crystal; system; method; remark; mixing enthalpy ΔH_mix with respect to TaS2 and TaTe2 in the same 2D structure [meV atom⁻¹]
ordered TaTe1.5S0.5; sheet; GGA-PBEsol; doubtful: the cell and its end members may not have kept one structure; -12.66